Computed values

compound & space group & functional & volume-normalized absorption cross section of a small nanosphere in water (400–700 nm) [μm²/μm³] & volume-normalized absorption cross section of a small nanosphere in water (700–1350 nm) [μm²/μm³] \\
\hline
CaAu4Al2 & I4/mmm & r2SCAN & 18 & 4.2 \\
CaAu4Si & Cmcm & r2SCAN & 25 & 3.5 \\
Cu3InTe4 & P-4m2 & r2SCAN+rVV10 & 13 & 19 \\
CaLaIrCu & Amm2, no. 38 & r2SCAN & 19 & 5.7 \\
Ba2SrSn2Sb4 & C2/m & r2SCAN+rVV10 & 12 & 6.0 \\
FePd4Cu5 & P4/mmm, no. 123 & r2SCAN & 17 & 4.4 \\
Mg5Ir6Si & Immm, no. 71 & r2SCAN & 22 & 6.7 \\
La3NiPt2Zn3 & P-62m, no. 189 & r2SCAN & 21 & 5.3 \\
C1b MnAuSn & - & r2SCAN & 15 & 11 \\
Y2PdAl6 & P-3m1 & r2SCAN & 14 & 4.5 \\
Ba2Pd4Sn3As & P-4m2 & r2SCAN & 31 & 4.8 \\
Y2PdPt9 & P4/mmm, no. 123 & r2SCAN & 13 & 4.4 \\
Ca2Au4SnGe3 & P-4m2, no. 115 & r2SCAN & 20 & 6.5 \\
Zr2InN & Cmcm, no. 63 & r2SCAN & 15 & 5.4 \\
Ti2NbGa & Cmcm, no. 63 & r2SCAN & 12 & 4.9 \\
Zr2NbSn & P4/mmm, no. 123 & r2SCAN & 13 & 4.7 \\
Mg2InN & Cmcm, no. 63 & r2SCAN & 15 & 3.3 \\
Sr3Ca2Pd2 & C2/m, no. 12 & r2SCAN & 46 & 6.0 \\
YSc2MgRh4 & R-3m, no. 166 & r2SCAN & 22 & 4.9 \\
CrRh4 & I4/mmm & r2SCAN & 7.8 & 1.8 \\
Bi4InTe7 & P-3m1, no. 164 & r2SCAN+rVV10 & 6.4 & 2.2 \\
Pd5Cu7 & C2/m, no. 12 & r2SCAN & 20 & 4.5 \\
Pd2PtGa & Fmmm, no. 69 & r2SCAN & 15 & 4.5 \\
BaSi6 & Cmcm, no. 63 & r2SCAN & 7.2 & 5.1 \\